First-principles data

At the DFT (PBEsol) level, In on Hf's site in monoclinic HfO2 [P21/c] (charge -1) shows a separation between indium and its 4th closest neighboring oxygen atom of 2.22 Å, a k_stretch(In–O) for the 4th nearest O of 3.2 eV/Å², a separation between indium and its 5th closest neighboring oxygen atom of 2.25 Å, a k_stretch(In–O) for the 5th nearest O of 2.2 eV/Å², a separation between indium and its 6th closest neighboring oxygen atom of 2.26 Å and a k_stretch(In–O) for the 6th nearest O of 1.6 eV/Å². According to DFT (PBEsol), In on Al's site in α-Al2O3 [R-3c] (charge -2, In relaxed off the site) has an In–O distance for the 3 nearest O atoms among the neighbors of In and of its initial site of 2.17 Å, an In–O stretching force constant for the 3 nearest O atoms among the neighbors of In and of its initial site of 7.8 eV/Å², an In–O distance (4th to 6th nearest O among the neighbors of In and of its initial site) of 2.53 Å and an In–O bond-stretching force constant (4th to 6th closest O atoms among the neighbours of In and of its original site) of 0.9 eV/Å². At the hybrid DFT (HSE06) level, an In_Zn center in B4 ZnO (charge state +1) shows an In–O distance to the 3 nearest O neighbors of 2.05 Å, an In–O stretching force constant for the 3 nearest O neighbors of 11.3 eV/Å², a separation between indium and its 4th closest neighboring oxygen atom of 2.07 Å and a k_stretch(In–O) for the 4th nearest O of 10.1 eV/Å². At the hybrid DFT (HSE06) level, bixbyite In2O3 (C2 site of the In sublattice) shows an In–O distance to the 2 nearest O neighbors of 2.13 Å, an In–O stretching force constant for the 2 nearest O neighbors of 5.9 eV/Å², an In–O distance (3rd to 4th nearest O atoms) of 2.21 Å, a spring constant for stretching between indium and the 3rd to 4th closest oxygen atoms of 3.4 eV/Å², an In–O distance (5th to 6th nearest O atoms) of 2.22 Å and an In–O stretching force constant for the 5th to 6th nearest O atoms of 3.3 eV/Å². According to DFT (r2SCAN), an In_Mg center in B1 MgO (charge state +1) has an In–O distance to the 6 nearest O neighbors of 2.14 Å and an In–O stretching force constant for the 6 nearest O neighbors of 6.7 eV/Å².